Pb2TiSnO6 (space group Pmm2) was studied in TPSS, where its theoretical E_g^dir equals 1.997 eV.